Crystal & Symmetry & System & Theory & Remark & Result & experiment \\
\hline
AgCdRbSe$_2$ & I-4m2 & - & HSE06 & - & shear modulus (Hill average) 10.43 GPa; Young's modulus (Hill average) 27.35 GPa; elastic constant C11 57.98 GPa; elastic constant C12 9.63 GPa; elastic constant C13 12.22 GPa; elastic constant C33 36.36 GPa & - \\
BaTiO3 & P21/m & (001) surface, 6.3 Å film & HISS & - & theoretical smallest direct gap 5.989 eV & bulk BaTiO3 (P4mm): smallest direct gap 3.05 eV (298 K, optical absorption) \\
Pt$_2$Se$_4$Te$_2$V & C2/m & S$_{Te}$ center, sublattice concentration 1/6 & optB88-vdW & - & density of states within about 0.4 eV of the Fermi level 0.452 states/eV per atom; spin polarisation near the Fermi level 46.88 %; net spin moment of the cell 3.549 μB; largest spin moment on one atom 1.754 μB & - \\
Ag$_2$Au$_9$Mn & P4/mmm & H$_{i}^{×}$ center, 24-atom cell, chemical potentials of the pure elements & PBEsol & not the ground state & formation energy 0.7 eV & - \\
Ga4BAs3Sb2 & R3m & neutral As vacancy (site 1 of 3), 40-atom cell & BEEF-vdW & doubtful: the moment doesn't fit the electron count, so bands are partly filled on this k-mesh & net spin moment of the cell 0.556 μB; largest spin moment on one atom 0.086 μB & - \\
BaPd$_6$Sb$_4$ & P-6m2 & - & r2SCAN & - & lattice constant a 7.702 Å; lattice constant c 4.356 Å & - \\
Ba$_6$IrPt(10-10) & R-3 & 11.0 Å thick layer & r2SCAN & - & work function 2.3 eV & - \\
Au$_2$MgSc$_3$ & P4/mmm & - & MS-B86bl & doubtful: it includes the strain energy of another functional's geometry & formation energy -0.6 eV/atom & - \\
F$_6$Mg$_2$Pb & P-31m & - & HSE06 & - & theoretical widest gap near the Fermi level 6.748 eV; theoretical gap between filled and empty levels 6.748 eV & - \\
CuSiO3 & Pmma & Mo substituting for Si, 1 in 8 & r2SCAN & not the ground state & net spin moment of the cell 7.954 μB; largest spin moment on one atom 0.717 μB & - \\
CaY2Te3 & - & (010) film, about 9 Å thick, with Mg for the outermost Ca & rMS-RPBEl & - & density of states within about 0.2 eV of the Fermi level 0.541 states/eV per atom & - \\
Ag$_2$SnTe$_3$(010) & Fdd2 & 6.8 Å thick layer & PBEsol+D3(BJ) & doubtful: it includes the strain energy of another functional's geometry & surface energy 0.6 J/m2 & - \\
Cu$_4$Ga$_2$ScZr & P-6m2 & - & PET-MAD-S 1.6 (machine-learned potential) & - & volume 15 Å³/atom & - \\
Si$_6$Sn & C2/m & V$_{Si}^{×}$ center (site 2 of 6), 42-atom host supercell & optB88-vdW & doubtful & net spin moment of the cell 0.469 μB; largest spin moment on one atom 0.122 μB & - \\
CaPdAs2 & Cmcm & (001) surface, 9.3 Å film & MS-B86bl & - & work function 3.8 eV & - \\
BaMgGaSn2 & I-4m2 & (100) surface, 9.4 Å film & PBEsol & - & work function 3.3 eV & - \\